Computed values

Calculations on AgCu2Br4 in I-4 with OFR2 yield an atomic volume of 25.6 Å³/atom.
With PET-MAD-S 1.6 (machine-learned potential), we obtain for zinc-blende magnesium selenide (biaxially strained by -1.5% in the (110) plane) an atomic volume of 25.9 Å³/atom.
With PET-OMAD-S (machine-learned potential), we obtain for In3Al2P4Sb in R3m an atomic volume of 24.8 Å³/atom.
With DFT-HSE06, we obtain for Sc2TiAuC in P4/mmm (under an applied pressure of 4 GPa) an atomic volume of 16.2 Å³/atom.